DFT (PBEsol) gives trigonal rubidium sodium zinc fluoride RbNaZnF<sub>6</sub> [P312, no. 149] a compression modulus of 21 GPa.

HSE06 hybrid DFT gives trigonal hafnium tin oxide Hf<sub>2</sub>Sn<sub>2</sub>O [P-3m1, no. 164] a D(E) averaged from about 0.2 eV below to about 0.2 eV above E<sub>F</sub> of 0.396 states/eV per atom.

TASK gives MgIn2S4 [I-42m] (remark: doubtful) an orientationally averaged effective hole mass (harmonic average) of 0.759 mₑ.

DFT-LDA predicts that tetragonal intermetallic Sr<sub>2</sub>ZnGa<sub>3</sub>Al<sub>4</sub> [P-4m2, no. 115] has a volume per atom of 20.1 A^3/atom.

r2SCAN meta-GGA gives stannite-type CdCu<sub>2</sub>GeTe<sub>4</sub> a theoretical E<sub>g</sub> (direct) of 0.162 eV.

r²SCAN+SOC predicts that rhombohedral ordered Si<sub>0.3</sub>Ge<sub>0.7</sub> [R3m, no. 160] (+2% biaxial strain in the (0001) plane) has a volume per atom of 22.7 A^3/atom.

BEEF-vdW gives rhombohedral AsB<sub>4</sub>InSb<sub>4</sub> [R3m, no. 160] a volume per atom of 21.3 A^3/atom.

PBEsol+DMFT gives half-Heusler AsIrTi [F-43m, no. 216] (at 2 GPa) a largest persistent d-electron local moment in the paramagnet of 0.043 Bohr magnetons and a largest unscreened (instantaneous) d-shell local moment of 1.540 Bohr magnetons.

r2SCAN meta-GGA predicts that Bi2S2Se [Immm] has an electron effective mass m* of 0.18 mₑ.

DFT (PBEsol) predicts that ZrV2N [P4/nmm] (remark: without LO-TO splitting) has a highest optical phonon frequency at Γ of 544 1/cm.

r2SCAN meta-GGA gives trigonal AsB<sub>2</sub>P [P3m1, no. 156] (2 + 2 superlattice) a κ<sub>l</sub>,avg (300 K) of 314.8 W/(m K), a phonon thermal conductivity κ<sub>ph</sub> in the plane normal to c at 300 K of 405.1 W/(m K), a lattice contribution to the c-axis thermal conductivity at 300 K of 134.2 W/(m K) and a direction-averaged lattice contribution to the thermal conductivity at 300 K with every element isotopically pure of 336.8 W/(m K).

r2SCAN meta-GGA gives TiCd2Sn [P4/mmm] a D(E) averaged from about 0.2 eV below to about 0.2 eV above E<sub>F</sub> of 0.426 states/eV per atom, a mean Fermi velocity ⟨v<sub>F</sub>⟩ of 4.978 10⁵ m/s, an intraband plasma frequency ω<sub>p</sub> (isotropic average) of 4.285 eV, an ω<sub>p</sub> (basal plane) of 4.437 eV, an ω<sub>p</sub> ∥ c of 3.962 eV and a directionally averaged resistivity–mean free path product of 17.74 10⁻¹⁶ Ω m².

DFT-LDA predicts that trigonal S<sub>3</sub>TeVZr [P3m1, no. 156] has a D(E) averaged from about 0.2 eV below to about 0.2 eV above E<sub>F</sub> of 0.481 states/eV per atom, a spin polarization P close to the Fermi level of 67.33 % and a maximum spin magnetic moment on a single atom of 1.113 Bohr magnetons.

rigid-ion Morse (force field) gives MgSc2SnO6 [R3] a stiffness matrix element C44 of 88.85 GPa, an isotropic Poisson ratio (VRH) of 0.289, a longitudinal acoustic velocity (polycrystalline average) of 7.919 km/s, a transverse acoustic velocity v<sub>T</sub> in polycrystalline form of 4.310 km/s and a Debye temperature derived from elastic moduli of 632.5 K.

r2SCAN meta-GGA gives Zr2S2SeTe [P3m1] a D(E) averaged from about 0.2 eV below to about 0.2 eV above E<sub>F</sub> of 0.172 states/eV per atom.

DFT (PBEsol) gives orthorhombic LuO<sub>4</sub>Sb [Cmmm, no. 65] a Debye temperature derived from elastic moduli of 467.6 K.

MACE-MPA-0 (machine-learned potential) predicts that cubic CSiY<sub>3</sub> [Pm-3m, no. 221] (remark: without LO-TO splitting) has a highest optical phonon frequency at Γ of 338 1/cm.

HSE06 hybrid DFT gives tetragonal Ag<sub>2</sub>MgSe<sub>4</sub>Si [I-42m, no. 121] (remark: without LO-TO splitting) a highest optical phonon frequency at Γ of 421 1/cm.

PET-OMAD-S (machine-learned potential) predicts that triclinic Be<sub>3</sub>MgN<sub>6</sub>P<sub>2</sub> [P1, no. 1] has a transverse acoustic velocity v<sub>T</sub> in polycrystalline form of 6.569 km/s and a Debye temperature derived from elastic moduli of 1059 K.

SevenNet-0 (machine-learned potential) gives BaRh3B2 [P6/mmm] a lowest q = 0 optical phonon frequency ν<sub>opt</sub> (minus sign if imaginary) of 67.62 1/cm.

r2SCAN meta-GGA gives Hf2AlSi2 [Immm] (+0.8% biaxial strain in the (010) plane) a distance from Hf to its farthest first-shell neighbor of 3.436 Å and an ε<sub>⊥</sub> (normal to the (010) plane) of -0.783 %.

r2SCAN meta-GGA gives hexagonal intermetallic HfZrAl [P6<sub>3</sub>/mmc, no. 194] a ρ(300 K) of 48.9 μΩ-cm.

HSE06 hybrid DFT gives CaYCuZn [F-43m] a compression modulus of 49 GPa.

r2SCAN meta-GGA gives monoclinic potassium sodium zinc sulfide KNaZnS<sub>2</sub> [C2/c, no. 15] a ρ of 2.597 g/cm3, a mean nearest-neighbour distance of 2.577 Å, a length of lattice vector a of 8.348 Å, a lattice constant b of 11.29 Å, a c-axis lattice parameter of 6.442 Å and a conventional unit-cell parameter β of 126.2 deg.